Computed values

Y6As3P2Se (C2/m) by r2SCAN -> zz component of the P electric-field-gradient tensor in its principal axis system -0.31 ×10²¹ V/m², EFG asymmetry parameter η at the P site 0.33, zz component of the Se electric-field-gradient tensor in its principal axis system -1.32 ×10²¹ V/m², EFG asymmetry parameter η at the Se site 0.53
CsHF3 (P21/c) by r²SCAN with spin–orbit coupling -> valence-band spin-splitting energy 0.00 meV, linear spin-splitting coefficient for holes 0.00 eV Å, conduction-band spin splitting Δ_c 0.00 meV, coefficient α of the linear-in-k spin splitting in the conduction band 0.00 eV Å
Ba2SrAl2P4 (C2/m) by r²SCAN+rVV10 -> ratio of bulk modulus to shear modulus 1.64, longitudinal sound velocity 4.71 km/s, transverse acoustic velocity 2.73 km/s, Debye velocity 3.03 km/s, Debye temperature 304 K, amorphous limit of the lattice thermal conductivity 0.64 W m⁻¹ K⁻¹
Na3NbS4 (Fdd2) by r2SCAN -> electron effective mass m* 1.60 m_e
Ca2ZrVO6 (C2/m) by r²SCAN+U -> site-averaged V spin moment (incl. induced contributions) 1 μB
LiNdTi2O6 (Pmc21) by r2SCAN -> electron effective mass m* 3.60 m_e
RaY2Si3O10 (P2_1/m) by r2SCAN -> calculated E_g 5.48 eV
Ni3Cu4Zn (C2/m) by r2SCAN -> Fermi-level DOS projected onto Ni 3d orbitals (per eV per Ni atom) 0.92, Fermi-level DOS projected onto Cu 3d orbitals (per eV per Cu atom) 0.13, Fermi-level DOS projected onto Zn 3d orbitals (per eV per Zn atom) 0.009